First-principles data

When an In atom (bonded to 6 O; 2.97 Å from the defect) at interstitial H (charge +1; as a hydroxyl; nearest metals Ga at 2.6 Å, Zn at 2.7 Å, In at 2.7 Å, In at 3.0 Å and In at 3.0 Å) in a-InGaZnO4 (cooling rate 270 K/ps) is calculated with LAK on r2SCAN geometries (remark: such values missed their lab check, which had only other elements; a learned potential made the glass; includes a lasting rearrangement of the glass), the quadrupole coupling C_Q of ¹¹⁵In is 133 MHz.
We ran LAK on r2SCAN geometries on an In atom (bonded to 6 O; 2.57 Å from the defect) at an O vacancy holding two H (charge +2; as one H on metal and a hydroxyl; the missing O was bonded to 3 In; nearest metals In at 1.8 Å, In at 2.2 Å, In at 2.3 Å, In at 3.7 Å and In at 3.7 Å) in amorphous InGaO_x (In/Ga = 3/1) (remark: such values missed their lab check, which had only other elements; a learned potential made the glass) and found that its quadrupole coupling C_Q of ¹¹⁵In is 195 MHz.
When an In atom (bonded to 6 O; 2.16 Å from the defect) at an O vacancy (charge +2; the missing O was bonded to 4 In; nearest metals In at 2.2 Å, In at 2.4 Å, In at 2.4 Å, In at 2.4 Å and Zn at 3.6 Å) in amorphous InGaZnO_x (In/Ga/Zn molar ratio 5/1/3) is calculated with HSE06 on r2SCAN geometries (remark: such values missed their lab check, which had only other elements; a learned potential made the glass), the quadrupole coupling C_Q of ¹¹⁵In is 191 MHz.
We ran r2SCAN on an In atom (bonded to 6 O at 2.07 to 2.41 Å) in amorphous InGaZnO_x (In/Ga/Zn molar ratio 3/1/1) (defect-free, quenched sample 3) (remark: such values missed their lab check, which had only other elements; a learned potential made the glass; the sign means little, as η is near 1) and found that its quadrupole coupling C_Q of ¹¹⁵In is -198 MHz and its field-gradient asymmetry η is 1.
When an In atom (bonded to 5 O at 2.06 to 2.24 Å) in amorphous In-Ga-Zn oxide (In:Ga:Zn = 2:1:1) (defect-free, quenched sample 5) is calculated with r2SCAN (remark: such values missed their lab check, which had only other elements; a learned potential made the glass), the quadrupole coupling C_Q of ¹¹⁵In is 248 MHz and the field-gradient asymmetry η is 0.65.
When an In atom (bonded to 5 O and 1 H; to 6 O without the defect; 2.06 Å from the defect) at an O vacancy holding one H (charge +1; as H on metal; the missing O was bonded to 3 In; nearest metals In at 1.8 Å, In at 2.2 Å, In at 2.3 Å, In at 3.2 Å and In at 3.6 Å) in amorphous InGaZnO_x (In/Ga/Zn molar ratio 10/1/1) is calculated with LAK on r2SCAN geometries (remark: such values missed their lab check, which had only other elements; a learned potential made the glass), the quadrupole coupling C_Q of ¹¹⁵In is -150 MHz.
We ran r2SCAN on an In atom (bonded to 6 O; 2.69 Å from the defect) at an O vacancy holding two H (charge +2; as one H on metal and a hydroxyl; the missing O was bonded to 3 In; nearest metals In at 2.1 Å, In at 2.5 Å, Zn at 2.8 Å, In at 2.9 Å and Zn at 3.4 Å) in amorphous In-Ga-Zn oxide (In:Ga:Zn = 4:2:3) (remark: such values missed their lab check, which had only other elements; a learned potential made the glass) and found that its quadrupole coupling C_Q of ¹¹⁵In is 216 MHz and its field-gradient asymmetry η is 0.77.
We ran r2SCAN with semicore states on an In atom (bonded to 6 O at 2.11 to 2.52 Å) in amorphous In2O3 (defect-free, quenched sample 4) (remark: such values missed their lab check, which had only other elements; a learned potential made the glass) and found that its quadrupole coupling C_Q of ¹¹⁵In is -206 MHz.
We ran r2SCAN on an In atom (bonded to 6 O; 3.16 Å from the defect) at interstitial H (charge -1; as a hydroxyl; nearest metals Ga at 2.3 Å, In at 2.7 Å, In at 2.7 Å, Zn at 3.1 Å and In at 3.2 Å) in amorphous InGaZnO_x (In/Ga/Zn molar ratio 3/1/2) (remark: such values missed their lab check, which had only other elements; a learned potential made the glass; metals trap two of the electrons, and in HSE06 such forms are almost never as stable as charge +1; includes a lasting rearrangement of the glass) and found that its quadrupole coupling C_Q of ¹¹⁵In is -174 MHz and its field-gradient asymmetry η is 0.64.
We ran LAK on r2SCAN geometries on an In atom (bonded to 5 O; 3.45 Å from the defect) at interstitial H (charge -1; as H on metal; nearest metals Zn at 1.6 Å, Zn at 1.7 Å, In at 2.7 Å, In at 3.4 Å and Ga at 3.6 Å) in amorphous In-Ga-Zn oxide (In:Ga:Zn = 5:1:6) (remark: such values missed their lab check, which had only other elements; a learned potential made the glass; usually not the lowest form at this charge; includes a lasting rearrangement of the glass) and found that its quadrupole coupling C_Q of ¹¹⁵In is 359 MHz.
When an In atom (bonded to 5 O at 2.10 to 2.18 Å) in amorphous In-Zn oxide (In:Zn = 1:3) (defect-free, quenched sample 3) is calculated with r2SCAN (remark: such values missed their lab check, which had only other elements; a learned potential made the glass), the quadrupole coupling C_Q of ¹¹⁵In is 205 MHz and the field-gradient asymmetry η is 0.83.
We ran r2SCAN on an In atom (with a share of the trapped electrons; neighbours O at 2.14 and 2.20 Å; nearest metal Zn at 2.62 Å; 3.81 Å from the defect) at an O vacancy holding one H (charge -1; as H on metal; the missing O was bonded to 1 Ga and 2 Zn; nearest metals Ga at 1.9 Å, Zn at 2.0 Å, Zn at 2.5 Å, Zn at 3.5 Å and Zn at 3.6 Å) in amorphous InGaZnO_x (In/Ga/Zn molar ratio 1/1/4) (remark: such values missed their lab check, which had only other elements; a learned potential made the glass; metals trap two of the electrons, and in HSE06 such forms are almost never as stable as charge +1; includes a lasting rearrangement of the glass) and found that its quadrupole coupling C_Q of ¹¹⁵In is 470 MHz and its field-gradient asymmetry η is 0.72.
When an In atom (bonded to 5 O at 2.04 to 2.20 Å) in amorphous InGaZnO_x (In/Ga/Zn molar ratio 1/3/2) (defect-free, quenched sample 2) is calculated with LAK on r2SCAN geometries (remark: such values missed their lab check, which had only other elements; a learned potential made the glass), the quadrupole coupling C_Q of ¹¹⁵In is -224 MHz.
When an In atom (neighbours O at 2.05, 2.19, 2.23, 2.24 and 2.37 Å; H at 1.78 Å; nearest metal Zn at 3.14 Å; 1.78 Å from the defect) at interstitial H (charge -1; as H on metal; nearest metals In at 1.8 Å, In at 2.0 Å, In at 2.9 Å, Zn at 3.0 Å and Zn at 3.0 Å) in amorphous InGaZnO_x (In/Ga/Zn molar ratio 1/1/2) is calculated with r2SCAN (remark: such values missed their lab check, which had only other elements; a learned potential made the glass; usually not the lowest form at this charge; includes a lasting rearrangement of the glass), the quadrupole coupling C_Q of ¹¹⁵In is -342 MHz and the field-gradient asymmetry η is 0.47.
We ran HSE06 on r2SCAN geometries on an In atom (bonded to 6 O at 2.00 to 2.57 Å) in amorphous InGaO_x (In/Ga = 1/5) (defect-free, quenched sample 2) (remark: such values missed their lab check, which had only other elements; a learned potential made the glass) and found that its quadrupole coupling C_Q of ¹¹⁵In is -452 MHz.
We ran LAK on r2SCAN geometries on an In atom (with a share of the trapped electrons; neighbours O at 2.32, 2.33, 2.38, 2.43 and 2.61 Å; nearest metal In at 3.11 Å; 3.54 Å from the defect) at interstitial H (charge -1; as a hydroxyl; nearest metals Ga at 2.5 Å, In at 2.6 Å, Ga at 2.7 Å, In at 2.7 Å and In at 3.5 Å) in amorphous InGaO_x (In/Ga = 1/2) (remark: such values missed their lab check, which had only other elements; a learned potential made the glass; metals trap two of the electrons, and in HSE06 such forms are almost never as stable as charge +1; includes a lasting rearrangement of the glass; the sign means little, as η is near 1) and found that its quadrupole coupling C_Q of ¹¹⁵In is -229 MHz and its field-gradient asymmetry η is 0.84.